Computed values

Calculations on an O atom (in C5O5W; bonded to C; 5.6 Å above the adsorbate-free surface's top heavy atom) of the adsorbed product of the step W(CO)6 → W(CO)5* + CO on hydroxylated α-Al2O3(0001), with 15.3 bridging OH per nm² (coverage 0.73 per nm²) with r²SCAN on r²SCAN+rVV10 geometries (remark: the product may have lower forms) yield a net Bader charge of the oxygen atom in the ground state of -1.16 e, a Q_Bader of O (final state, incl. core-hole charge) of -0.67 e and a Bader electron gain ΔN of the adsorbate in response to core ionization (overestimates the transferred charge) of 0.13.
With HISS, we obtain for the V_As-N_As complex in gallium monoarsenide (spin-polarized, total moment 1 μB at charge state 0 and 0 μB at charge state -1, not the lowest-energy structure but a metastable one at charge state 0) (remark: one charge is never the lowest (negative U); such values missed their lab check) a vertical emission energy for radiative capture of an electron by the defect in charge state 0 of 0.14 eV, a vertical defect-to-conduction-band transition energy, initial charge -1 of 1.49 eV, a vertical photoluminescence energy for hole capture at charge -1 of 0.23 eV and an E_opt (vertical), hole photoionization to the valence band from charge 0 of 1.58 eV.
Calculations on Al on Zr's site next to interstitial F in monoclinic ZrO2 (space group P21/c) (charge -1, spin 1/2, about C1 symmetry) with HSE06 hybrid DFT (remark: this charge is never the stable one) yield a total spin-up minus spin-down population of the Al atoms of 0.00 electrons, a total spin-up minus spin-down population of the F atoms of 0.00 electrons, a total spin-up minus spin-down population of the O atoms of 1.04 electrons and a total spin-up minus spin-down population of the Zr atoms of -0.04 electrons.
Calculations on F migration by the interstitial mechanism in NbC (space group Fm-3m) (at rest F takes a site of C and pushes that atom out) with r²SCAN + harmonic transition-state theory (remark: not checked against measurements; one saddle of the network is mostly a move of host atoms, with an assumed prefactor; most of the impurity would be trapped at vacancies, so a measured diffusivity would be lower) yield a log₁₀[D(100 °C)/(m² s⁻¹)] of -36.8, a log₁₀[D(400 °C)/(m² s⁻¹)] of -24.1, a log₁₀[D(800 °C)/(m² s⁻¹)] of -18.3, a diffusion activation energy Q (from the slope of the Arrhenius plot at 400 °C) of 2.09 eV and a log10 of the diffusion pre-exponential factor D0 (m²/s) at 400 °C of -8.5.